Calculated properties

the intermediate in the aqueous cleavage of the Si-C bond of SiF3-CH3 (a cluster model of a low-k organosilicate) by HF (1 further explicit water, etchant at 1 mol/L, associative path; at this point: adduct) was studied in B3LYP-D4/C-PCM, where its internuclear distance of the scissile Si–C bond to the leaving group equals 1.853 Å.
the product complex of the gas-phase ligand exchange Mo(CH2CHCH2)Cp(CO)2 + SiH2Cl2 → MoCpCl(CO)2 + SiH2ClCH2CHCH2 (singlet) was studied in ωB97X-D3(BJ), where its silicon–carbon distance for the bond that the reaction forms equals 1.86 Å and its MBO of the Si–C bond that forms in the reaction equals 1.07.